DFT results

Crystal	Symmetry	Theory	Remark	Heat of formation [eV atom⁻¹]
MgTi2O4	Cmcm	MACE-MPA-0 (machine-learned potential)	-	-2.95
AuInTe4	C2/m, no. 12	optB86b-vdW	doubtful: it includes the strain energy of another functional's geometry	-0.10